Simulation summary

Calculations on a neutral C interstitial defect in Pt12W (space group Im-3, cubic) (W-rich limit, 26-atom supercell) with WC (remark: doubtful: it includes the strain energy of another functional's geometry) yield a defect formation energy of 1.6 eV. Calculations on a neutral Rb vacancy in As3Be4Rb (space group P4/mmm, tetragonal) (relative to the pure elements, supercell of 32 atoms) with r2SCAN yield a defect formation energy of 2.2 eV. Calculations on neutral antisite Ni on the Ir sublattice in Al2InIr2NiTi3 (space group Amm2, orthorhombic) (relative to the pure elements, supercell of 27 atoms) with rMS-RPBEl (remark: doubtful: it includes the strain energy of another functional's geometry) yield a defect formation energy of 1.2 eV. Calculations on a neutral Sb interstitial in AsCdSbSn (space group I2_12_12_1, orthorhombic) (relative to the pure elements, supercell of 32 atoms) with N12 (remark: doubtful: it includes the strain energy of another functional's geometry) yield a defect formation energy of 2.2 eV. Calculations on neutral antisite Zr on the vanadium sublattice in ordered Hf0.5Zr0.5V2 (space group F-43m, cubic) (relative to the pure elements, supercell of 24 atoms) with HSE06 (remark: doubtful: it includes the strain energy of another functional's geometry) yield a defect formation energy of 0.2 eV. Calculations on a neutral Cs vacancy in CsGaSe2 (space group C2) (32-atom cell, from the pure elements) with r2SCAN yield a defect formation energy of 3.9 eV. Calculations on neutral antisite Ge on the Hf sublattice in ordered HfSn0.5Ge0.5O4 (space group P2/m, monoclinic) (relative to the pure elements, supercell of 24 atoms) with HSE06 (remark: doubtful: it includes the strain energy of another functional's geometry) yield a defect formation energy of 6.3 eV. Calculations on a neutral In vacancy in InNi2PdSb (space group P3m1, trigonal) (relative to the pure elements, supercell of 30 atoms) with optPBE-vdW (remark: doubtful: it includes the strain energy of another functional's geometry) yield a defect formation energy of 2.3 eV. Calculations on a neutral Cd vacancy in AgCdLaP2 (space group P3m1, trigonal) (relative to the pure elements, supercell of 45 atoms) with SCAN+rVV10 (remark: doubtful: it includes the strain energy of another functional's geometry) yield a defect formation energy of 2.2 eV. Calculations on a neutral Ga vacancy (site 2 of 2) in Ga3O2Sc9 (space group P-3m1, trigonal) (relative to the pure elements, supercell of 28 atoms) with PBEsol (remark: doubtful: the cell, or its vacuum, may be too small for this result) yield a defect formation energy of 3.3 eV. Calculations on a neutral P interstitial in ordered In0.25Al0.75P0.5As0.5 (space group Pm, monoclinic) (relative to the pure elements, supercell of 32 atoms) with PET-OMat-S+D3(BJ) (machine-learned potential) yield a defect formation energy of 2.3 eV. Calculations on a neutral Sn vacancy in a sheet of SnZnTe2 (36-atom cell, from the pure elements) with r²SCAN+SOC (remark: doubtful: it includes the strain energy of another functional's geometry) yield a defect formation energy of 1.4 eV. Calculations on a neutral Fe vacancy in Al3FeZr2 (space group R-3m, rhombohedral) (relative to the pure elements, supercell of 24 atoms) with r2SCAN (remark: doubtful) yield a defect formation energy of 1.8 eV. Calculations on a neutral C interstitial in Y3Au2Ag3 (space group P31m) (24-atom cell, from the pure elements) with mBEEF (remark: doubtful: it includes the strain energy of another functional's geometry) yield a defect formation energy of 2.0 eV. Calculations on a neutral O interstitial defect in AlGa2In3Sb6 (space group P2, monoclinic) (relative to the pure elements, supercell of 24 atoms) with SevenNet-l3i5 (machine-learned potential) yield a defect formation energy of -1.8 eV. Calculations on a neutral Rh-on-Ge antisite (site 1 of 3) in La2Ir3RhGe4 (space group P-4m2) (30-atom cell, from the pure elements) with r2SCAN yield a defect formation energy of 1.1 eV. Calculations on a neutral Ni vacancy (site 2 of 2) in Ni4PdSc5 (space group P4/mmm, tetragonal) (relative to the pure elements, supercell of 40 atoms) with PET-OMat-S (machine-learned potential) yield a defect formation energy of 1.4 eV. Calculations on a neutral Zn vacancy in LaOSbZn (space group R-3m, rhombohedral) (relative to the pure elements, supercell of 32 atoms) with r2SCAN (remark: doubtful) yield a defect formation energy of 0.8 eV. With PBEsol, we obtain for a neutral O vacancy (next to 1 Mo) in GeLa2MoO8 (space group I-4, tetragonal) (relative to the pure elements, supercell of 24 atoms) a defect formation energy of 5.1 eV. With LDA, we obtain for a neutral Pt vacancy in Rb2PtH4 (space group P42/mnm) (56-atom cell, from the pure elements) (remark: doubtful: it includes the strain energy of another functional's geometry) a defect formation energy of 2.9 eV. With LDA, we obtain for a neutral Sb vacancy in double perovskite Cl6Cs2NaSb (relative to the pure elements, supercell of 40 atoms) (remark: doubtful: it includes the strain energy of another functional's geometry) a defect formation energy of 5.9 eV. With r2SCAN, we obtain for a neutral O interstitial defect in Br6Li3Lu (space group C2, monoclinic) (relative to the pure elements, supercell of 50 atoms) a defect formation energy of 0.3 eV. With PET-OMat-S (machine-learned potential), we obtain for a neutral Zn-on-Cu antisite (site 2 of 6) in Mg3Cu8Zn (space group Cm) (36-atom cell, from the pure elements) a defect formation energy of -0.2 eV. With r²SCAN+D3(BJ), we obtain for a neutral S vacancy (site 6 of 7) in ordered MoVS3.5Te0.5 (space group P3m1, trigonal) (relative to the pure elements, supercell of 36 atoms) a defect formation energy of 1.6 eV. With rVV10, we obtain for a neutral vanadium interstitial in Ni2Te3V (space group P2_1/m, monoclinic) (relative to the pure elements, supercell of 24 atoms) a defect formation energy of 0.2 eV. With PET-MAD-S 1.6 (machine-learned potential), we obtain for neutral antisite Pb on the Bi sublattice in Bi2PbPo4 (space group R-3m, rhombohedral) (relative to the pure elements, supercell of 28 atoms) (remark: doubtful: it includes the strain energy of another functional's geometry) a defect formation energy of -0.2 eV. Calculations on a neutral Se vacancy (next to 3 Ca, 2 Ge and 1 Sn) in Ca2SnGeSe4 (space group P2/m) (32-atom cell, from the pure elements) with r²SCAN+rVV10 (remark: doubtful: it includes the strain energy of another functional's geometry) yield a defect formation energy of 3.2 eV. With revTPSS, we obtain for a neutral Cr vacancy in Cr2VW (space group Fm-3m, cubic) (relative to the pure elements, supercell of 32 atoms) (remark: doubtful: it includes the strain energy of another functional's geometry) a defect formation energy of 3.5 eV. Calculations on a neutral O vacancy in CdO6TeTi (space group P312, trigonal) (relative to the pure elements, supercell of 27 atoms) with PBEsol yield a defect formation energy of 2.4 eV. Calculations on a neutral Cu vacancy in Al2CuHf (space group P4/mmm, tetragonal) (relative to the pure elements, supercell of 32 atoms) with PBEsol yield a defect formation energy of 1.9 eV. With PBEsol, we obtain for a neutral Ge-on-Sn antisite (site 2 of 3) in Sn3Ge3Se5Te (space group P3m1) (36-atom cell, from the pure elements) a defect formation energy of 0.4 eV. With OFR2, we obtain for a neutral N vacancy (site 5 of 7) in Sc4InAl2N7 (space group Cm) (42-atom cell, from the pure elements) (remark: doubtful: it includes the strain energy of another functional's geometry) a defect formation energy of 3.6 eV.